Crystal	Symmetry	Functional	Result
Mo$_{2}$RuAl$_{3}$	P6$_{3}$/mmc	MACE-MPA-0 (machine-learned potential)	elastic modulus C$_{44}$ 77.94 GPa; VRH Poisson's ratio 0.309; longitudinal sound velocity v$_{l}$ (polycrystalline) 6.370 km s⁻¹; transverse wave speed c$_{T}$ in a polycrystalline solid 3.351 km s⁻¹; θ$_{D}$^el 456.1 K
Sr2La2Ag2Se5S	C2/m	r2SCAN	computed electronic band gap 1.38 eV